Simulation summary

formula	space group	system	theory	remark	result
Ru2In3Pb	Fmmm, no. 69	-	r2SCAN+SOC	-	density of states within about 0.4 eV of the Fermi energy 0.528 states/eV per atom
Ta3Mo	Pmma, no. 51	-	vdW-DF-cx	-	calculated band gap 0.00 eV
Sc4ZnS2	Cmcm, no. 63	-	PBEsol	doubtful: it relaxed to a cell whose proportions differ from the given one's by over 8%	density of states within about 0.4 eV of the Fermi energy 0.665 states/eV per atom
Sr2ScSbO6	I4/m, no. 87	La_Sr, 1 in 8	HSE06	-	calculated largest energy gap near the Fermi level 5.269 eV; calculated highest occupied to lowest unoccupied eigenvalue gap 0.000 eV